{"formula": "GeSnO3", "sg": "Pm-3m", "xc": "PET-OMAD-S (machine-learned potential)", "bulk modulus [GPa]": 168}